Simulation summary

* CuIn2GeO5 [P3m1]: BEEF-vdW (remark: doubtful: it includes the strain energy of another functional's geometry) ΔHf -0.99 eV per atom
* YSrF5 [C2/c]: PET-MAD-S 1.6 (machine-learned potential) lowest zone-centre optic mode frequency (negative when imaginary) 43.89 1/cm